Computed values

Crystal & Symmetry & Case & Functional & Volume [Å³/atom] \\
\hline
Li4ZrS4 & No. 121 & - & r2SCAN & 22.1 \\
BaSrLaTaO6 & No. 8 & - & mBEEF & 15.7 \\
IrCu2 & No. 164 & - & PET-MAD-S 1.6 (machine-learned potential) & 12.7 \\
MgZnTe2 & No. 26 & - & PBEsol & 30.6 \\
Zr4BN3 & No. 221 & - & PET-OMAD-S (machine-learned potential) & 12.3 \\
NbFe4Pd & F-43m & - & HISS & 13.9 \\
TiCoAgCu & No. 216 & - & PBEsol & 13.4 \\
Sr2Fe2OSe2F2 & I4/mmm & at 12 GPa & PBEsol & 13.9 \\